(101)-oriented alpha-cristobalite SiO2 with a silanol number of 4.9 OH/nm2 (all single silanols), reaction O-P(NMe2)2* + H2O → O-P(NMe2)(OH)* + HNMe2 (co-reactant's ligand exchange; following O-H* + P(NMe2)3 → O-P(NMe2)2* + HNMe2; the grafted P is bonded to one O of the surface), 1.63 nm² cell
functional: transition-state theory on HSE06-D3(BJ)//r2SCAN+rVV10 with a ωB97M-V cluster correction
remark: r2SCAN+rVV10 missed its lab check on barriers; a higher saddle may lie on the way; a lower path may exist
decadic logarithm of the rate of passage over the barrier (s⁻¹ per empty site) starting from gas at 1 Torr and 100 °C: -12.1
decadic logarithm of the rate of passage over the barrier (s⁻¹ per empty site) starting from gas at 1 Torr and 200 °C: -8.8
decadic logarithm of the rate of passage over the barrier (s⁻¹ per empty site) starting from gas at 1 Torr and 300 °C: -6.7
decadic logarithm of the rate of passage over the barrier (s⁻¹ per empty site) starting from gas at 1 Torr and 400 °C: -5.2
base-10 log of the elementary-step rate constant, in s⁻¹, from the adsorbed initial state at 100 °C: -10.8
base-10 log of the elementary-step rate constant, in s⁻¹, from the adsorbed initial state at 200 °C: -5.6

β-Si3N4(0001) with 6.0 × 10¹⁴ F/cm² and 6.0 × 10¹⁴ NH/cm², etch step (*N)SiF3 + H2O(g) → *NH + SiF3(OH)(g) (H2O breaking the last Si-N back bond; once the site has reacted with 2 HF), 1.50 nm² cell
functional: transition-state theory on HSE06-D3(BJ)//r2SCAN+rVV10
remark: r2SCAN+rVV10 missed its lab check on barriers
log base 10 of the number of barrier crossings per second per open site from the gas at 25 °C and 1 Torr: -16.0
log base 10 of the number of barrier crossings per second per open site from the gas at 250 °C and 1 Torr: -8.4
log base 10 of the number of barrier crossings per second per open site from the gas at 600 °C and 1 Torr: -4.3
log base 10 of the per-second reaction rate constant of the adsorbed species at 25 °C: -13.1
log base 10 of the per-second reaction rate constant of the adsorbed species at 250 °C: -2.9
log base 10 of the per-second reaction rate constant of the adsorbed species at 600 °C: 2.6

hydrogen-terminated silicon (111) with one Si-H bond per top-layer atom, etch step (*Si)3SiBr + HCl(g) → (*Si)2SiBrCl + *SiH (HCl breaking the Si-Si back bond), 1.15 nm² cell
functional: transition-state theory on HSE06-D3(BJ)//r2SCAN+rVV10
remark: r2SCAN+rVV10 missed its lab check on barriers; a higher saddle may lie on the way; a lower path may exist; other bonds change too
log base 10 of the number of barrier crossings per second per open site from the gas at 25 °C and 1 Torr: -30.4
log base 10 of the number of barrier crossings per second per open site from the gas at 250 °C and 1 Torr: -16.2
log base 10 of the number of barrier crossings per second per open site from the gas at 600 °C and 1 Torr: -8.5
log base 10 of the per-second reaction rate constant of the adsorbed species at 25 °C: -24.8
log base 10 of the per-second reaction rate constant of the adsorbed species at 250 °C: -9.2

clean Ge(001)-2×1, reaction GeH3SiH3(g) → GeH2SiH3* + H* (dissociative adsorption) at the two atoms of one dimer (bare Ge and bare Ge), 2.56 nm² cell
functional: transition-state theory on RPBE//r2SCAN+rVV10
remark: r2SCAN+rVV10 missed its lab check on barriers
decadic logarithm of the rate per available site in 1/s, from the gas phase over the barrier, at 1 Torr and 300 °C: -5.1
decadic logarithm of the rate per available site in 1/s, from the gas phase over the barrier, at 1 Torr and 400 °C: -4.1
decadic logarithm of the rate per available site in 1/s, from the gas phase over the barrier, at 1 Torr and 500 °C: -3.4

bare α-Al2O3(1-102), etch step CF3I(g) → CF3 (on 1 Al and 1 O) + I (on 2 Al) (CF3I breaking its C-I bond), 1.22 nm² cell
functional: transition-state theory on HSE06-D3(BJ)//r2SCAN+rVV10
remark: not checked against measurements
log base 10 of the number of barrier crossings per second per open site from the gas at 250 °C and 1 Torr: -11.4
log base 10 of the number of barrier crossings per second per open site from the gas at 600 °C and 1 Torr: -6.2
log base 10 of the per-second reaction rate constant of the adsorbed species at 25 °C: -21.2
log base 10 of the per-second reaction rate constant of the adsorbed species at 250 °C: -6.7
log base 10 of the per-second reaction rate constant of the adsorbed species at 600 °C: 1.1